DFT results

am-InGaZnO4, O atom (bonded to 2 In, 1 Ga and 1 Zn; 3.23 Å from the defect) at an O vacancy holding two H (charge +2; as one H on metal and a hydroxyl; the missing O was bonded to 1 In and 2 Ga; nearest metals Ga at 1.9 Å, Ga at 2.1 Å, In at 2.3 Å, Zn at 2.9 Å and Zn at 3.1 Å)
functional: r2SCAN
remark: such values missed their lab check; a learned potential made the glass; includes a lasting rearrangement of the glass
¹⁷O quadrupole coupling constant (C_Q): 5.15 MHz
quadrupole asymmetry parameter η: 0.60